InBNP (P3m1) by r2SCAN meta-GGA => ΔEf -0.26 eV/atom
NbMo (I4_1/amd) by WC => calculated electronic band gap 0.00 eV